Simulation summary

HSE06 predicts that interstitial Cr in ZrO2 (space group P42/nmc) (remark: further charges may be stable) has a (+1/0) CTL above the VBM of 4.96 eV and a (+1/0) CTL below the CBM of 0.76 eV.
r2SCAN+rVV10 with HSE06 band edges predicts that F at the S position in orthorhombic S2 Sc2 Te1 (space group Immm) (remark: further charges may be stable) has a (+1/0) CTL above the VBM of 1.50 eV and a (+1/0) CTL below the CBM of 0.03 eV.